Calculated properties

formula, system, method, result
1T-zirconium disulfide, "P-on-S substitution, at the chemical potential limit most favorable to the defect", r²SCAN+rVV10 with HSE06 band edges, formation energy with the Fermi level at midgap 1.69 eV
beta-silicon nitride, C-O pair (C_N–O_N), PBE0, (2+/+) defect level above the top of the valence band 1.04 eV; (+/0) defect level above the top of the valence band 1.59 eV